Q: What does LAK give for δ-AuSn (+2% [11-20] uniaxial strain, lateral dimensions fixed)?
A: The calculated band gap is 0.00 eV.
When unstrained AuSn (B8_1, P63/mmc) is measured, the band gap is 0 eV (a metal, no gap).

Q: What does DFT-PBEsol give for tetragonal Mg5Zn2O7 (space group I4/mmm, No. 139)?
A: The calculated band gap is 2.40 eV.